delafossite LaCuO$_{2}$, +0.8% biaxial strain in the (10-10) plane by PBEsol (remark: doubtful) → harmonic average of the effective mass of holes over crystal directions 2.059 m₀
InSc2Al4N7 (space group R3m), +1% biaxial strain in the (0001) plane by PBEsol → harmonic average of the effective mass of holes over crystal directions 0.721 m₀, E$_{strain}$ 2.510 meV atom⁻¹, average in-plane stress (tensile positive) 3.404 GPa
Ag$_{2}$MgSiO$_{4}$ (space group I-4, tetragonal) by optB88-vdW (remark: doubtful) → harmonic average of the effective mass of holes over crystal directions 2.396 m₀
Al$_{3}$Sc$_{2}$In$_{2}$N$_{7}$ (space group I4/mmm, tetragonal), +1.5% biaxial strain in the (001) plane by PBEsol → harmonic average of the effective mass of holes over crystal directions 0.585 m₀, E$_{strain}$ 4.956 meV atom⁻¹, average in-plane stress (tensile positive) 5.017 GPa
AlGaO3 (space group C2/c), +0.8% biaxial strain in the (001) plane by SOGGA → harmonic average of the effective mass of holes over crystal directions 2.015 m₀
Ga2Al3BAs6 (space group Cm) by AM05 → harmonic average of the effective mass of holes over crystal directions 0.172 m₀
CO$_{2}$ (space group P4$_{2}$/mnm, tetragonal) by sX-LDA (remark: doubtful) → harmonic average of the effective mass of holes over crystal directions 3.240 m₀
In$_{3}$Al$_{3}$P$_{2}$As$_{4}$ (space group P3m1, trigonal), +1.5% biaxial strain in the (0001) plane, other dimensions held by PBEsol+D3(BJ) → harmonic average of the effective mass of holes over crystal directions 0.148 m₀
C$_{17}$H$_{15}$NO$_{4}$ (space group P1, triclinic) by PBEsol+D3(BJ) (remark: doubtful) → harmonic average of the effective mass of holes over crystal directions 5.958 m₀
AcCd2BiO6 (space group R3), -3.6% biaxial strain in the (0001) plane by MGGAC (remark: doubtful) → harmonic average of the effective mass of holes over crystal directions 3.285 m₀
Pb$_{5}$ZnS$_{3}$Te$_{3}$ (space group P3m1, trigonal) by r²SCAN → harmonic average of the effective mass of holes over crystal directions 1.458 m₀, median of the optical transition energies 2.911 eV
SrMg$_{5}$Bi$_{4}$ (space group P-3m1, trigonal) by mTASK → harmonic average of the effective mass of holes over crystal directions 0.214 m₀
LaRhH$_{6}$ (space group R-3m, rhombohedral) by r²SCAN+rVV10 → harmonic average of the effective mass of holes over crystal directions 0.420 m₀
C$_{6}$H$_{2}$B$_{2}$Cl$_{2}$Se$_{4}$ (space group P-1, triclinic) by r²SCAN+D3(BJ) (remark: doubtful) → harmonic average of the effective mass of holes over crystal directions 3.505 m₀
ZnHg3S2Se2 (space group Fmm2) by HLE16 → harmonic average of the effective mass of holes over crystal directions 0.273 m₀
Al$_{2}$SSe$_{2}$ (space group I4$_{1}$md, tetragonal), -1.2% uniaxial strain along [110] by rSCAN → harmonic average of the effective mass of holes over crystal directions 0.555 m₀
Cu$_{2}$HgSiS$_{2}$TeSe (space group P1, triclinic) by r²SCAN → harmonic average of the effective mass of holes over crystal directions 0.234 m₀
Hg3SbI3 (space group Pm) by WC → harmonic average of the effective mass of holes over crystal directions 0.068 m₀
BeZn$_{2}$Se$_{2}$Te (space group P3m1, trigonal) by LDA → harmonic average of the effective mass of holes over crystal directions 0.264 m₀
LaCN$_{2}$Cl (space group P2$_{1}$/m, monoclinic) by revTPSS (remark: doubtful) → harmonic average of the effective mass of holes over crystal directions 3.076 m₀
AsCl$_{5}$ (space group P6$_{3}$/mmc, hexagonal) by MS0 (remark: doubtful) → harmonic average of the effective mass of holes over crystal directions 4.583 m₀
GaSiP (space group R3m, rhombohedral) by SCAN → harmonic average of the effective mass of holes over crystal directions 0.271 m₀
C$_{6}$Cl$_{3}$F$_{3}$ (space group C2/c, monoclinic) by rev-vdW-DF2 (remark: doubtful) → harmonic average of the effective mass of holes over crystal directions 6.141 m₀
CaAl$_{2}$S$_{4}$ (space group I422, tetragonal), +1.6% uniaxial strain along [100], other dimensions held by HSE06 (remark: doubtful) → harmonic average of the effective mass of holes over crystal directions 1.072 m₀